Calculated properties

MnMgF5 in P21/c was studied in r²SCAN+U, where its mean atoms-in-molecules (AIM) charge on Mg equals 1.81 e, its mean atoms-in-molecules (AIM) charge on Mn equals 2.07 e and its mean atoms-in-molecules (AIM) charge on F equals -0.78 e.

SnY2Si in Amm2 was studied in r²SCAN, where its mean atoms-in-molecules (AIM) charge on Y equals 1.53 e, its mean atoms-in-molecules (AIM) charge on Sn equals -1.45 e and its mean atoms-in-molecules (AIM) charge on Si equals -1.61 e.

Within r²SCAN, GaScMgS4 in Imma is found to have a mean atoms-in-molecules (AIM) charge on Mg of 1.70 e, a mean atoms-in-molecules (AIM) charge on Sc of 1.89 e, a mean atoms-in-molecules (AIM) charge on Ga of 1.38 e and a mean atoms-in-molecules (AIM) charge on S of -1.24 e.

NaMgInS3O12 in R3c was studied in r²SCAN, where its mean atoms-in-molecules (AIM) charge on Na equals 0.92 e, its mean atoms-in-molecules (AIM) charge on Mg equals 1.81 e, its mean atoms-in-molecules (AIM) charge on In equals 2.18 e, its mean atoms-in-molecules (AIM) charge on S equals 4.15 e and its mean atoms-in-molecules (AIM) charge on O equals -1.45 e.

Within r²SCAN, Ga3CuP2Se2 in P-4m2 is found to have a mean atoms-in-molecules (AIM) charge on Cu of 0.41 e, a mean atoms-in-molecules (AIM) charge on Ga of 0.96 e, a mean atoms-in-molecules (AIM) charge on P of -0.90 e and a mean atoms-in-molecules (AIM) charge on Se of -0.75 e.

Sm2UN4 in Pbam was studied in r²SCAN, where its mean atoms-in-molecules (AIM) charge on Sm equals 1.92 e, its mean atoms-in-molecules (AIM) charge on U equals 2.51 e and its mean atoms-in-molecules (AIM) charge on N equals -1.59 e.

Zn5AuCu4 in P4/mmm was studied in r²SCAN, where its mean atoms-in-molecules (AIM) charge on Cu equals -0.17 e, its mean atoms-in-molecules (AIM) charge on Au equals -0.60 e and its mean atoms-in-molecules (AIM) charge on Zn equals 0.25 e.

Within r²SCAN, CoCaH3 in Pm-3m is found to have a mean atoms-in-molecules (AIM) charge on Ca of 1.43 e, a mean atoms-in-molecules (AIM) charge on Co of 0.24 e and a mean atoms-in-molecules (AIM) charge on H of -0.56 e.

Within r²SCAN, AlLi3Sb2 in Ibam is found to have a mean atoms-in-molecules (AIM) charge on Li of 0.88 e, a mean atoms-in-molecules (AIM) charge on Al of 1.63 e and a mean atoms-in-molecules (AIM) charge on Sb of -2.13 e.

CrCu3Rb2F12 in C2/m was studied in r²SCAN+U, where its mean atoms-in-molecules (AIM) charge on Rb equals 0.94 e, its mean atoms-in-molecules (AIM) charge on Cu equals 1.45 e, its mean atoms-in-molecules (AIM) charge on Cr equals 2.33 e and its mean atoms-in-molecules (AIM) charge on F equals -0.71 e.

Within r²SCAN, IrPdSr3O6 in C2/c is found to have a mean atoms-in-molecules (AIM) charge on Sr of 1.60 e, a mean atoms-in-molecules (AIM) charge on Pd of 0.73 e, a mean atoms-in-molecules (AIM) charge on Ir of 1.63 e and a mean atoms-in-molecules (AIM) charge on O of -1.19 e.

InZnCaBr5 in C2/c was studied in r²SCAN+rVV10, where its mean atoms-in-molecules (AIM) charge on Ca equals 1.56 e, its mean atoms-in-molecules (AIM) charge on Zn equals 1.04 e, its mean atoms-in-molecules (AIM) charge on In equals 0.77 e and its mean atoms-in-molecules (AIM) charge on Br equals -0.68 e.

Within r²SCAN, NaCl-type thorium mononitride is found to have a mean atoms-in-molecules (AIM) charge on Th of 1.94 e and a mean atoms-in-molecules (AIM) charge on N of -1.94 e.

Within r²SCAN, Hf2SnB in P63/mmc is found to have a mean atoms-in-molecules (AIM) charge on Hf of 1.58 e, a mean atoms-in-molecules (AIM) charge on Sn of -0.95 e and a mean atoms-in-molecules (AIM) charge on B of -2.21 e.

PdNiSrAs2 in I4/mmm was studied in r²SCAN, where its mean atoms-in-molecules (AIM) charge on Sr equals 1.41 e, its mean atoms-in-molecules (AIM) charge on Ni equals -0.09 e, its mean atoms-in-molecules (AIM) charge on Pd equals -0.29 e and its mean atoms-in-molecules (AIM) charge on As equals -0.52 e.

Within r²SCAN+rVV10, SrCs6Cl8 in R-3 is found to have a mean atoms-in-molecules (AIM) charge on Cs of 0.86 e, a mean atoms-in-molecules (AIM) charge on Sr of 1.61 e and a mean atoms-in-molecules (AIM) charge on Cl of -0.84 e.

Au3CsS2 in P-3m1 was studied in r²SCAN+rVV10, where its mean atoms-in-molecules (AIM) charge on Cs equals 0.83 e, its mean atoms-in-molecules (AIM) charge on Au equals 0.04 e and its mean atoms-in-molecules (AIM) charge on S equals -0.47 e.

Within r²SCAN+U+rVV10, TlMnGeCl6 in P312 is found to have a mean atoms-in-molecules (AIM) charge on Tl of 0.80 e, a mean atoms-in-molecules (AIM) charge on Mn of 1.46 e, a mean atoms-in-molecules (AIM) charge on Ge of 1.48 e and a mean atoms-in-molecules (AIM) charge on Cl of -0.62 e.

Sc8La7CaO24 in Pm was studied in r²SCAN, where its mean atoms-in-molecules (AIM) charge on Ca equals 1.61 e, its mean atoms-in-molecules (AIM) charge on La equals 2.13 e, its mean atoms-in-molecules (AIM) charge on Sc equals 2.07 e and its mean atoms-in-molecules (AIM) charge on O equals -1.38 e.

Ru2Ir in Cmcm was studied in r²SCAN, where its mean atoms-in-molecules (AIM) charge on Ru equals 0.17 e and its mean atoms-in-molecules (AIM) charge on Ir equals -0.33 e.

Within r²SCAN, Cu2MoO4 in Fddd is found to have a mean atoms-in-molecules (AIM) charge on Cu of 0.76 e, a mean atoms-in-molecules (AIM) charge on Mo of 2.67 e and a mean atoms-in-molecules (AIM) charge on O of -1.05 e.

Cs3Ba2NpSe6 in C2/m was studied in r²SCAN+rVV10, where its mean atoms-in-molecules (AIM) charge on Cs equals 0.77 e, its mean atoms-in-molecules (AIM) charge on Ba equals 1.44 e, its mean atoms-in-molecules (AIM) charge on Np equals 1.92 e and its mean atoms-in-molecules (AIM) charge on Se equals -1.19 e.

LuRbCs2Cl6 in Fm-3m was studied in r²SCAN+rVV10, where its mean atoms-in-molecules (AIM) charge on Cs equals 0.91 e, its mean atoms-in-molecules (AIM) charge on Rb equals 0.84 e, its mean atoms-in-molecules (AIM) charge on Lu equals 2.13 e and its mean atoms-in-molecules (AIM) charge on Cl equals -0.80 e.

C16H24N6O8 in P-1 was studied in r²SCAN+rVV10, where its mean atoms-in-molecules (AIM) charge on C equals 0.59 e, its mean atoms-in-molecules (AIM) charge on H equals 0.25 e, its mean atoms-in-molecules (AIM) charge on O equals -1.26 e and its mean atoms-in-molecules (AIM) charge on N equals -0.89 e.